Simulation summary

AgAs2 (space group P21/c)
functional: rev-vdW-DF2
calculated Eg (direct): 0.549 eV